{"compound": "AmS2", "space_group": "No. 11", "method": "DFT-LDA", "remark": "not the ground state", "calculated band-gap energy [eV]": 0.0}
{"compound": "CuFSe2", "space_group": "No. 20", "method": "SevenNet-0 (machine-learned potential)", "remark": "doubtful: it relaxed to a cell whose proportions differ from the given one's by over 8%", "cell volume per atom [Å³/atom]": 19}
{"compound": "PdV4", "space_group": "No. 69", "method": "DFT-LDA", "remark": "doubtful: it includes the strain energy of another functional's geometry", "E_f [eV atom⁻¹]": -0.1}
{"compound": "SnGe12C3", "space_group": "Pm", "method": "GFN1-xTB (tight binding)", "lowest q = 0 optical phonon frequency ν_opt (minus sign if imaginary) [cm-1]": -66.81}
{"compound": "InMg4Se5", "space_group": "No. 139", "method": "PET-OMAD-S (machine-learned potential)", "bulk modulus [GPa]": 59}
{"compound": "C10H4F3NO2S", "space_group": "No. 14", "system": "at 2 GPa", "method": "rVV10", "lowest q = 0 optical phonon frequency ν_opt (minus sign if imaginary) [cm-1]": 20.50}
{"compound": "AsBeNa", "space_group": "No. 194", "system": "-2% biaxial strain in the (10-10) plane", "method": "HSE12s", "calculated band-gap energy [eV]": 1.8}
{"compound": "Cd3PbSeTe3", "space_group": "No. 25", "system": "+0.5% biaxial strain in the (001) plane", "method": "DFT (PBEsol)", "strain energy per atom [meV per atom]": 0.116, "mean biaxial stress (tension positive) [GPa]": 0.144}
{"compound": "Hg4SSe3", "space_group": "No. 25", "method": "DFT-LDA", "calculated band-gap energy [eV]": 0.0}
{"compound": "C2PSiTa4", "space_group": "No. 187", "method": "DFT (PBEsol)", "E_f [eV atom⁻¹]": -0.7}
{"compound": "BiNbO4", "space_group": "Cmcm", "method": "DFT (r2SCAN)", "strong-absorption onset (α = 10 μm⁻¹) [eV]": 4.054, "reflectivity R(λ = 589 nm) [%]": 14.49, "refractive index at a wavelength of 589 nm": 2.229, "optical extinction coefficient at a wavelength of 589 nm": 0.000, "refractive index at a wavelength of 193 nm": 2.350, "optical extinction coefficient at a wavelength of 193 nm": 1.171}
{"compound": "AsLiOSe", "space_group": "No. 8", "method": "optPBE-vdW", "effective mass of electrons [m₀]": 0.17}
{"compound": "As4CaGa2Sr2", "space_group": "No. 12", "system": "-3.6% biaxial strain in the (001) plane, other dimensions held", "method": "hybrid DFT (HSE06)", "calculated minimum direct energy gap [eV]": 0.482}
{"compound": "C14 TiCr2", "space_group": "P63/mmc", "system": "-2.25% biaxial strain in the (10-10) plane", "method": "hybrid DFT (HSE06)", "N(E) within ~0.4 eV of E_F [states/eV per atom]": 0.433, "strain energy per atom [meV per atom]": 15.59, "mean biaxial stress (tension positive) [GPa]": -8.831}
{"compound": "Hf6VSb2", "space_group": "P-62m", "system": "at 1.5 GPa", "method": "DFT (r2SCAN)", "volumetric change [%]": -1.198}
{"compound": "CrWN2", "space_group": "R3m", "system": "spins parallel", "method": "hybrid DFT (HSE06)", "highest spin moment of any atom [μ_B]": 2.485}